| compound | symmetry | method | result |
|---|---|---|---|
| CsPt2P2 | I4/mmm | r2SCAN meta-GGA | mean atomic volume 24.6 Å³/atom |
| LaTh3N5 | P3m1 | r2SCAN meta-GGA | D_calc 9.10 g/cm³; signed distance to the hull of all other phases (positive above) 72 meV/atom; cohesive energy of the solid 6.76 eV atom⁻¹ |